DFT results

compound  symmetry  case  measured  method  remark  result
TiRu2Ni3Al4  P4mm  -  -  r2SCAN meta-GGA  -  calculated band gap 0.00 eV
HfCo$_{2}$NiSi$_{5}$  #156  neutral N interstitial ($\mathrm{N_{i}}$), periodic cell with 36 atoms  -  DFT (PBEsol)  -  density of states within about 0.4 eV of the Fermi energy 0.389 states/eV per atom
Cs$_{2}$TlRuF$_{6}$  #225  -  -  PET-OMat-S (machine-learned potential)  -  volume per atom 20.9 Å3/atom
HfNiCuIn  #164  neutral Ni-on-Cu antisite ($\mathrm{Ni_{Cu}}$), periodic cell with 32 atoms  -  r2SCAN meta-GGA  -  density of states within about 0.4 eV of the Fermi energy 0.490 states/eV per atom
Sc$_{4}$Zn$_{3}$Al(11$\bar{2}$0) slab  #166  11.7 Å thin film  -  PET-OMAD-S (machine-learned potential)  -  γ$_{surf}$ 1.35 J/m2
LaYSc$_{2}$O$_{6}$  #31  neutral O vacancy ($\mathrm{V_{O}}$) (site 4 of 4), relative to the pure elements, supercell of 40 atoms  -  HSE06 hybrid DFT  -  energy of formation 6.70 eV
Zr2InN  P63/mmc  -  -  HSE06 hybrid DFT  -  density of states within about 0.4 eV of the Fermi energy 0.324 states/eV per atom
SnSiGe2  P3m1  neutral Ge vacancy (next to 1 Si and 3 Sn), 32-atom cell, from the pure elements  -  r2SCAN+rVV10  doubtful: it includes the strain energy of another functional's geometry  energy of formation 1.71 eV
PdNb$_{2}$Se$_{6}$  #12  Sb atom occupying a Se lattice site ($\mathrm{Sb_{Se}}$) (site 2 of 3), 1 in every 30 substituted  -  PET-OMat-S (machine-learned potential)  doubtful: it includes the strain energy of another functional's geometry  substitutional energy 1.49 eV
MoVS$_{3}$Se  #156  -  -  HSE06+D3(BJ)  -  density of states within about 0.4 eV of the Fermi energy 0.068 states/eV per atom; spin polarization around the Fermi energy -26.95 %; largest single-site spin moment (m$_{max}$) 1.039 μ_B
In$_{6}$N$_{2}$P$_{3}$As  #8  -  -  HSE06 hybrid DFT  -  calculated gap between the highest occupied and lowest unoccupied levels 0.037 eV
Si2GeSn  Imm2  neutral Ge vacancy, 32-atom cell  -  DFT (PBEsol)  -  density of states within about 0.4 eV of the Fermi energy 0.209 states/eV per atom
Zr3Ti2O5  C2/m  -  -  vdW-DF  doubtful: it includes the strain energy of another functional's geometry  energy of mixing ΔE$_{mix}$ (reference states: TiO and ZrO, both in space group C2/m) 14.23 meV/atom
NaFeO6I  P312  -  -  r2SCAN meta-GGA  -  heat of formation -1.02 eV/atom
V6RuPd  Pm-3  neutral Ru vacancy, 32-atom cell, from the pure elements  -  MS-PBEl  doubtful: it includes the strain energy of another functional's geometry  energy of formation 4.63 eV
TiV$_{5}$  #65  -  -  PET-OMat-S (machine-learned potential)  -  heat of formation 0.05 eV/atom
magnesium metasilicate  #44  F atom occupying an O lattice site ($\mathrm{F_{O}}$) (site 1 of 4), 1 in every 18 substituted  undoped MgSiO3 (enstatite, Pbca): band gap 8.8 eV (300 K, normal-incidence specular reflectance)  r2SCAN meta-GGA  -  calculated widest band gap in the vicinity of the Fermi level 5.118 eV; calculated gap between the highest occupied and lowest unoccupied levels 0.000 eV
melilite-type Ba$_{2}$FeGe$_{2}$O$_{7}$  -  Bi atom occupying a Ge lattice site ($\mathrm{Bi_{Ge}}$), 1 in every 8 substituted  -  HSE06 hybrid DFT  doubtful: the cell isn't fully relaxed  calculated widest band gap in the vicinity of the Fermi level 2.082 eV; calculated gap between the highest occupied and lowest unoccupied levels 2.082 eV; total spin moment m$_{s}$ of the cell 17 μ_B; largest single-site spin moment (m$_{max}$) 3.884 μ_B
HfZrMoIr(110) slab  #216  9.2 Å thin film  -  HSE06 hybrid DFT  doubtful: it includes the strain energy of another functional's geometry  γ$_{surf}$ 2.53 J/m2
ZrTiMo$_{2}$C$_{4}$(010) slab  #12  7.7 Å thin film  -  HSE06 hybrid DFT  -  calculated band gap 0.00 eV
Ca$_{2}$LaBiO$_{6}$(11$\bar{2}$0) slab  #148  9.0 Å thin film  -  HSE06 hybrid DFT  -  average nearest-neighbor distance 2.133 Å; film thickness measured between the outermost atomic centers 7.536 Å; min. internuclear distance 1.992 Å
Pt7Ni4  P-1  (100) surface, 4.5 Å film  -  BEEF-vdW  -  density of states within about 0.2 eV of the Fermi energy 1.778 states/eV per atom; spin polarization around the Fermi energy -40.70 %; largest single-site spin moment (m$_{max}$) 0.808 μ_B
Ba6Mg2In  Fmmm  -  -  SG4  -  density of states within about 0.2 eV of the Fermi energy 1.000 states/eV per atom
Ti$_{5}$CrRh$_{4}$  #123  -  -  DFT (PBEsol)  -  density of states within about 0.2 eV of the Fermi energy 0.920 states/eV per atom
Cs$_{2}$NaMnH$_{6}$(11$\bar{2}$0) slab  #164  6.2 Å thin film  -  HSE06 hybrid DFT  -  γ$_{surf}$ 0.21 J/m2
Zr$_{2}$WMoS$_{8}$  #25  neutral S vacancy ($\mathrm{V_{S}}$) (next to 2 Mo and 1 Zr), periodic cell with 24 atoms  -  r2SCAN+D3(BJ)  -  mean radial displacement of the defect's first coordination shell (positive outward) 0.169 Å; displacement d$_{max}$ of the most displaced host atom 0.542 Å
CoCuIn$_{2}$  #123  Zn atom occupying a Cu lattice site ($\mathrm{Zn_{Cu}}$), 1 in every 8 substituted  -  DFT (PBEsol)  -  density of states within about 0.4 eV of the Fermi energy 0.489 states/eV per atom; total spin moment m$_{s}$ of the cell 0.000 μ_B; largest single-site spin moment (m$_{max}$) 0.730 μ_B
MgAg$_{5}$Zn$_{2}$  #140  neutral Zn vacancy ($\mathrm{V_{Zn}}$), relative to the pure elements, supercell of 32 atoms  -  r2SCAN meta-GGA  doubtful  energy of formation 0.39 eV
orthorhombic Al2Cu2NbTa  Amm2  neutral Al_{Cu} (site 2 of 3), 36 atoms/cell  -  DFT (PBEsol)  -  density of states within about 0.4 eV of the Fermi energy 0.584 states/eV per atom
Bi$_{4}$P$_{3}$Se  #6  -  -  DFT (PBEsol)  -  density of states within about 0.4 eV of the Fermi energy 0.379 states/eV per atom
BaPdSn  P213  -  -  DFT (PBEsol)  -  volume per atom 29.6 Å3/atom
Sc$_{12}$ZnIn$_{3}$  #123  Pb atom occupying an In lattice site ($\mathrm{Pb_{In}}$) (site 2 of 2), 1 in every 6 substituted  -  SCAN+rVV10  doubtful: it includes the strain energy of another functional's geometry  substitutional energy -0.11 eV